hexagonal TbRhIn [P-62m, No. 189]
functional: r2SCAN
imaginary dielectric function ε_2 (interband only) at 0.5 eV: 103
imaginary dielectric function ε_2 (interband only) at 0.75 eV: 66
imaginary dielectric function ε_2 (interband only) at 1 eV: 33
imaginary dielectric function ε_2 (interband only) at 1.25 eV: 27
imaginary dielectric function ε_2 (interband only) at 1.5 eV: 18
imaginary dielectric function ε_2 (interband only) at 2 eV: 14

cubic SrPt4Tl [F-43m, No. 216]
functional: r2SCAN
imaginary dielectric function ε_2 (interband only) at 3 eV: 22
imaginary dielectric function ε_2 (interband only) at 5 eV: 6.4

orthorhombic ordered Mg0.5Zn0.5Ga [Pnma, No. 62]
functional: r2SCAN
imaginary dielectric function ε_2 (interband only) at 0.5 eV: 65
imaginary dielectric function ε_2 (interband only) at 0.75 eV: 55
imaginary dielectric function ε_2 (interband only) at 1 eV: 64
imaginary dielectric function ε_2 (interband only) at 1.25 eV: 59
imaginary dielectric function ε_2 (interband only) at 1.5 eV: 61
imaginary dielectric function ε_2 (interband only) at 2 eV: 50

orthorhombic Cu5Al [Cmmm, No. 65]
functional: r2SCAN
imaginary dielectric function ε_2 (interband only) at 3 eV: 11
imaginary dielectric function ε_2 (interband only) at 5 eV: 6.3